Simulation summary

1. Al2BSb3 (space group No. 119): PBEsol volume per atom 25 Å³/atom
2. 1T-CCl2Sc2 (space group No. 164): HSEsol calculated E_gap 1.6 eV
3. AlInN2 (space group No. 156), -1% biaxial strain parallel to (11-20): PBEsol volume per atom 13 Å³/atom
4. GeO6Si2 (space group No. 5), +2% biaxial strain parallel to (001): PBE first-shell Ge bond distance (max.) 1.755 angstrom, out-of-plane strain normal to (001) -0.767 %